First-principles data

Calculations on AgCuZnSiSe4 in #82 with r2SCAN meta-GGA yield an atomic volume of 22.6 Å3/atom.
Calculations on AgV2Ga4 in I4/mmm with HSE06 hybrid DFT yield a D(E) averaged from about 0.2 eV below to about 0.2 eV above E_F of 0.372 states/eV per atom.
Calculations on TiGe in #123 with HSE06 hybrid DFT (remark: doubtful: it includes the strain energy of another functional's geometry) yield a heat of formation of 0.05 eV atom⁻¹.
Calculations on Sc4HfNbCo6 in #139 with HSE06 hybrid DFT yield an atomic volume of 16.2 Å3/atom.